{"compound": "non-crystalline InGaZnO4", "system": "Zn atom (neighbours O at 1.86, 1.91, 1.99 and 2.11 Å; nearest metal In at 2.97 Å; 2.72 Å from the defect) at interstitial H (charge 0; as H on metal; nearest metals Zn at 1.7 Å, Zn at 2.7 Å, Zn at 2.8 Å, Ga at 2.9 Å and Zn at 3.0 Å)", "method": "r2SCAN meta-GGA", "remark": "a learned potential made the glass; this form is never the stable one in HSE06", "Ns↑ − Ns↓ in the atom's PAW sphere [electrons]": -0.002, "p-orbital spin population in the atom's PAW sphere [electrons]": -0.002, "atomic d spin population ρd within the PAW radius [electrons]": 0.002}